First-principles data

Calculations on LaYO₃ in C2/m with HSE yield a calculated band-gap energy of 5.48 eV.
With N12-SX, we obtain for the (010) surface of InAl3P2As2 in Cm (6.0 Å film) a calculated band-gap energy of 1.01 eV.
Calculations on a film with its surfaces parallel to the (100) planes of CaPtAl (thickness ≈ 7 Å) with HSE yield a calculated band-gap energy of 0.00 eV.
Calculations on a film with its surfaces parallel to the (0001) planes of NbCo₃ (about 14 Å thick, with rhodium in place of the outermost cobalt) with vdW-DF2 yield a calculated band-gap energy of 0.00 eV.
With HSE06+D3(BJ), we obtain for NbMo₂S₂Se₄ in Cm a calculated band-gap energy of 0.00 eV.
Calculations on the (11-20) facet of Ti₂Ta₂Ru₃Cu in R3m (8.7-Å-thick slab) with HSE yield a calculated band-gap energy of 0.00 eV.
Calculations on the (110) facet of Hf₂VC₃ in I4/mmm (9.0-Å-thick slab) with OFR2 yield a calculated band-gap energy of 0.00 eV.
Calculations on the (110) facet of AuAg in Pmma (12.2-Å-thick slab) with v2-sregTM yield a calculated band-gap energy of 0.00 eV.
Calculations on CaY₂O₄ in Cmcm with HSE yield a calculated band-gap energy of 4.67 eV.
Calculations on the (11-20) surface of ZnMoN2 in P63mc (5.8 Å film) with r2SCAN+SOC (remark: doubtful: the gap is so narrow that the bands may be crossed or inverted) yield a calculated band-gap energy of 0.06 eV.
With HSE, we obtain for K₂LiRhF₆ in Fm-3m a calculated band-gap energy of 4.49 eV.
Calculations on the (11-20) facet of Ti₄InC₂P in P-6m2 (4.7-Å-thick slab) with r²SCAN yield a calculated band-gap energy of 0.00 eV.
With HSEsol, we obtain for Au₄Cu₂ZrPbTe₈ in Amm2 (remark: doubtful: the run may have ended in a false, metastable or unconverged electronic or spin state) a calculated band-gap energy of 0.00 eV.
Calculations on MgNb₂Ir₃ in P4/mmm with OFR2 yield a calculated band-gap energy of 0.00 eV.
With GGA-PBEsol, we obtain for the (11-20) surface of CoCuSn4 in R-3m (6.6 Å film) a calculated band-gap energy of 0.00 eV.
With HSE, we obtain for the (010) facet of Cd₂HgSSe₂ in Cmc2₁ (11.0-Å-thick slab) a calculated band-gap energy of 1.75 eV.
Calculations on a film with its surfaces parallel to the (110) planes of Sc₃Pd₂Zn (about 9 Å thick, with gold in place of the outermost palladium) with HSE yield a calculated band-gap energy of 0.00 eV.
Calculations on the (100) facet of Ga₄Al₂AsSb₅ in C2 (12.8-Å-thick slab) with HSE12s yield a calculated band-gap energy of 1.05 eV.
Calculations on CaNi₄Ge₆ in I-42m with HSE yield a calculated band-gap energy of 0.00 eV.
Calculations on MgCd₂Y₃Au₂Ag in Amm2 with SCAN yield a calculated band-gap energy of 0.00 eV.
Calculations on the (010) facet of Ag₂GeS₂Te in Imm2 (5.9-Å-thick slab) with HSE yield a calculated band-gap energy of 1.24 eV.
With GGA-PBEsol, we obtain for MgV2O6 in C2/m a calculated band-gap energy of 2.48 eV.
Calculations on the (110) facet of CaScZnGa in F-43m (12.2-Å-thick slab) with r2SCAN+SOC yield a calculated band-gap energy of 0.00 eV.
With rMS-RPBEl, we obtain for LiSi₂As₃ in Imm2 a calculated band-gap energy of 0.30 eV.
With GGA-PBEsol, we obtain for Sr₂Ca₂MgZn₃ in Fmmm a calculated band-gap energy of 0.00 eV.
With WC, we obtain for the (11-20) facet of TiPdGe in P6₃mc (8.4-Å-thick slab) a calculated band-gap energy of 0.00 eV.
Calculations on Fe₄PdNi₅ in Pmmm with HSE (remark: doubtful: it relaxed to a cell whose proportions differ from the given one's by over 8%) yield a calculated band-gap energy of 0.00 eV.
Calculations on a film with its surfaces parallel to the (100) planes of Ti₂NbC (thickness t ≈ 10 Å (ordered-cell indices)) with HSE12s yield a calculated band-gap energy of 0.00 eV.
With optPBE-vdW, we obtain for the (101) facet of CoNi₂Ga₃ in P4/mmm (10.7-Å-thick slab) a calculated band-gap energy of 0.00 eV.
Calculations on Ni₂H in P-3m1 with HSE yield a calculated band-gap energy of 0.00 eV.
With r2SCAN+SOC, we obtain for the (110) facet of MgZrPdAg in F-43m (4.6-Å-thick slab) a calculated band-gap energy of 0.00 eV.
Calculations on a (100) film of YPd2Au8 (about 7 Å thick (on the ordered crystal's own axes), with Ag for the outermost Au) with r²SCAN yield a calculated band-gap energy of 0.00 eV.